Q: What does ωB97M-V//ωB97X-D3(BJ) give for dissociative electron attachment to gas-phase RuI2(CO)2 yielding I⁻ and RuI(CO)2 (remark: not checked against measurements)?
A: The thermodynamic threshold energy at 0 K is -1.02 eV.

Q: What does CCSD(T)//ωB97X-D3(BJ) give for O-atom loss on electron ionization of gaseous SbOBr (products: SbBr⁺ + O + 2 e⁻) (remark: not checked against measurements)?
A: The thermodynamic threshold energy at 0 K is 12.71 eV.

Q: What does B2GP-PLYP-D3(BJ)//ωB97X-D3(BJ) give for the gas-phase dissociative ionization e⁻ + iPrCpH → C7H9⁺ (SMILES C[CH]C1=CC=CC1) + CH3 + 2 e⁻ (parent molecule: 1-isopropylcyclopentadiene) (remark: this method's mean absolute error is over its lab check's limit)?
A: The thermodynamic threshold energy at 0 K is 9.25 eV.

Task: estimate the ωB97M-V//ωB97X-D3(BJ) result for the gas-phase dissociative ionization e⁻ + InCl2(NH3) → InCl2 + NH3⁺ + 2 e⁻ (remark: not checked against measurements).
Answer: thermodynamic threshold energy at 0 K 11.02 eV

Task: estimate the ωB97M-V//ωB97X-D3(BJ) result for the gas-phase dissociative ionization e⁻ + MeSO3H → CH2SO2OH⁺ (as loosely held pieces) + H + 2 e⁻ (parent molecule: methanesulfonic acid) (remark: not checked against measurements; DFT may falsely share the charge between the ion's pieces).
Answer: thermodynamic threshold energy at 0 K 11.12 eV

Task: estimate the B2GP-PLYP-D3(BJ)//ωB97X-D3(BJ) result for the gas-phase dissociative electron attachment e⁻ + SbMe → Sb⁻ + CH3 (remark: not checked against measurements).
Answer: thermodynamic threshold energy at 0 K 1.06 eV

Task: estimate the B2GP-PLYP-D3(BJ)//ωB97X-D3(BJ) result for the formation of the ReO⁺/Br⁻ ion pair in electron collisions with free ReOBr molecules (remark: not checked against measurements; a ground state's spin is unsure).
Answer: thermodynamic threshold energy at 0 K 9.76 eV

Task: estimate the ωB97M-V//ωB97X-D3(BJ) result for the gas-phase dipolar dissociation e⁻ + CF3CH2CH3 → CF3CH2⁻ + CH3⁺ + e⁻ (parent molecule: 1,1,1-trifluoropropane) (remark: not checked against measurements).
Answer: thermodynamic threshold energy at 0 K 12.25 eV

Task: estimate the ωB97M-V//ωB97X-D3(BJ) result for the gas-phase dissociative electron attachment e⁻ + HfCpMe2 → HfMe2 + Cp⁻ (remark: not checked against measurements; the spin-orbit correction may lower a closed shell slightly too much).
Answer: thermodynamic threshold energy at 0 K 2.65 eV

Q: What does B2GP-PLYP-D3(BJ)//ωB97X-D3(BJ) give for the Ge(O)H + H⁺ + 2e⁻ channel in the electron ionization of gas-phase Ge(O)H2 (remark: not checked against measurements)?
A: The thermodynamic threshold energy at 0 K is 16.57 eV.

Q: What does B2GP-PLYP-D3(BJ)//ωB97X-D3(BJ) give for the formation of the Sn(SiH3)⁺/H⁻ ion pair in electron collisions with free SnH(SiH3) molecules (remark: not checked against measurements)?
A: The thermodynamic threshold energy at 0 K is 9.05 eV.

Q: What does ωB97M-V//ωB97X-D3(BJ) give for the gas-phase dissociative electron attachment e⁻ + TiCp(NMe2) → TiCp + NMe2⁻ (remark: not checked against measurements; a ground state's spin is unsure)?
A: The thermodynamic threshold energy at 0 K is 3.21 eV.

Q: What does B2GP-PLYP-D3(BJ)//ωB97X-D3(BJ) give for the gas-phase dissociative electron attachment e⁻ + RhCl(CO) → RhCl⁻ + CO (remark: not checked against measurements; a ground state's spin is unsure)?
A: The thermodynamic threshold energy at 0 K is 0.61 eV.

Task: estimate the ωB97M-V//ωB97X-D3(BJ) result for the gas-phase ion-pair formation e⁻ + GaMe2(OCH2CF3) → GaMe(OCH2CF3)⁺ + CH3⁻ + e⁻ (remark: not checked against measurements).
Answer: thermodynamic threshold energy at 0 K 9.68 eV

Task: estimate the B2GP-PLYP-D3(BJ)//ωB97X-D3(BJ) result for the gas-phase ion-pair formation e⁻ + HfI(NMe2) → HfI⁺ + NMe2⁻ + e⁻ (remark: not checked against measurements).
Answer: thermodynamic threshold energy at 0 K 10.60 eV

Q: What does CCSD(T)//ωB97X-D3(BJ) give for the gas-phase dissociative electron attachment e⁻ + IrO2F → IrOF⁻ + O (remark: not checked against measurements; a large triples correction)?
A: The thermodynamic threshold energy at 0 K is 1.90 eV.